Compound	Space group	Case	Functional	Remark	Result
AlMg₃Sr₄ (110)	P4/mmm, tetragonal	film thickness 5.7 Å	r²SCAN	-	surface energy 0.5 J/m²
Rh₅NbZr₆ (001)	Immm, orthorhombic	film thickness 13.7 Å	HISS	doubtful: it includes the strain energy of another functional's geometry	surface energy 1.6 J/m²
AlB2-type scandium diboride (10-11)	-	film thickness 12.8 Å	r²SCAN	-	surface energy 2.4 J/m²
SnGe₅SSe₅	Pm, monoclinic	P_{Se} center (site 5 of 5), on 1 of 10 sublattice sites	r²SCAN	-	computed gap between filled and empty levels 0.000 eV